Calculated properties

formula	space group	case	method	remark	result
Cd5S3Te2	I-4m2	-2.25% uniaxial strain along [001], other dimensions held	PET-OMAD-S+D3(BJ) (machine-learned potential)	-	energy relative to the unstrained cell 2.700 meV/atom; uniaxial stress, positive in tension -1.414 GPa
Y2CuAu	Fm-3m	-	PBEsol	-	volume 21.3 Å³/atom
HfTiSi	Fmmm	-	r2SCAN	-	volume 17.0 Å³/atom
La2Al2Te	R-3m	-	PBEsol	-	resistivity at 300 K 48.5 μΩ cm
SnHgSe2	P63mc	-	HSE06	-	calculated smallest direct gap 0.666 eV; hole mass (harmonic mean over directions) 0.435 m_e
Ti6Al2C	P-62m	-	PBEsol	-	formation energy -0.37 eV/atom
TaWCN	P-6m2	-	PBEsol	-	formation energy -0.64 eV/atom
CsKGaCl5	Imm2	-	r2SCAN	doubtful	hole mass (harmonic mean over directions) 2.440 m_e